r²SCANh run on orthorhombic K2NiS2 (Immm) finished: formation energy = -1.1 eV per atom
GW (G0W0 from r²SCAN) run on SrZrO3 (R-3c) finished: calculated band gap = 5.9 eV
DFT (r2SCAN) run on hexagonal BaNbO3 (P63/mmc) finished: net magnetic moment = 0.0 μB per atom
DFT (r2SCAN) run on half-Heusler VRuSb (F-43m) finished: formation energy = -0.3 eV per atom
anisotropic Eliashberg theory in PBEsol run on trigonal LaCuGeH (P-3m1) finished: superconducting temperature by anisotropic Eliashberg theory = 0.4 K
DFT (r2SCAN) run on monoclinic ZnGaSiAs3 (Cm) finished: electronic permittivity by r2SCAN = 11.41
r²SCAN+rVV10 run on PbF4 (I4/mmm) finished: net magnetic moment = 0.0 μB per atom
r²SCAN, of the electrons alone, at long wavelengths run on Tl2SeO3 (Cm) finished: birefringence = 0.110, refractive index = 2.148
DFT (r2SCAN) run on Na2HgSn (P63/mmc) finished: density = 5.58 g/cm³, energy above competing phases = -27 meV/atom, cohesive energy = 1.76 eV/atom, states at Fermi level = 0.08 per eV per atom
DFT (r2SCAN) run on rhombohedral BS finished: volume = 14 Å³ per atom
r²SCAN+rVV10 run on monoclinic AlSb2S4Cl (C2/m) finished: formation energy = -0.7 eV per atom
DFT (r2SCAN) run on Y4CS3 (I4/mmm) finished: net magnetic moment = 0.0 μB per atom
DFT (r2SCAN) run on orthorhombic BeThB2O6 (Pca21) finished: net magnetic moment = 0.0 μB per atom
hybrid DFT (HSE06) run on orthorhombic CdInPS (Pmn21) finished: net magnetic moment = 0.0 μB per atom
DFT (r2SCAN) run on orthorhombic Na2CuP (Cmcm) finished: calculated least direct gap = 1.01 eV
DFT (r2SCAN) run on monoclinic Sr3Ga2TiO8 (Pc) finished: net magnetic moment = 0.0 μB per atom
r²SCAN+rVV10 run on rhombohedral LiBeF3 (R-3) finished: static dielectric constant = 4
hybrid DFT (HSE06) run on rhombohedral TiTaN3 (R3c) finished: calculated band gap = 2.1 eV
DFT (r2SCAN) run on NaSr3N (P63/mmc) finished: resistivity at 300 K = 18 μΩ cm
DFT (r2SCAN) run on cubic LiPdIn2 (Fm-3m) finished: resistivity at 300 K = 10 μΩ cm
DFT (r2SCAN) run on tetragonal SrAg2Bi2 (P4/nmm) finished: calculated band gap = 0.0 eV
r²SCAN+rVV10 run on tetragonal Na3Al(PO4)2 (P-4c2) finished: volume = 14 Å³ per atom
r²SCAN with independent particles and HSE06's gap run on Hg3TiGeF10 (P21) finished: electronic permittivity by independent particles = 3.43, Abbe number = 10.0, spread of the onset of absorption between polarisations = 0.42 eV, absorption coefficient at 589 nm = 0.00 per μm
r²SCAN+rVV10 run on KCuAl2SeS3 (Ama2) finished: mean electron effective mass = 0.32 electron masses